compound & case & functional & remark & result \\
\hline
substrate-free TiO₂ film (tetragonal rutile, P42/mnm) with (110) orientation and 6 layers of cations & bare 2×1 supercell of 38 Å² with 2 Dy substituting for Ti and 1 O vacancy, dopants in cation layer 2 from the surface & r2SCAN on r2SCAN+rVV10 geometries & not checked against measurements & solution energy (taking up bixbyite Dy2O3 and giving off rutile TiO2) 0.549 eV per Dy; vacuum-level step change ΔΔE_vac (doped minus undoped, dopant side minus opposite side) 0.27 eV \\
polar o-phase (Pca21) HfO₂ (100) film with 6 layers of metal ions and vacuum on both sides & polar axis along c, 1×2 supercell, clean surfaces, 2 Dy substituting for Hf in the outermost cation layer, 1 O vacancy, both per 51 Å² supercell & one-shot HSE06 on r2SCAN+rVV10 orbitals and geometries & not checked against measurements; the doped film is only metastable & Dy incorporation energy per Dy (bixbyite Dy₂O₃ in, monoclinic HfO₂ out) 0.150 eV per Dy \\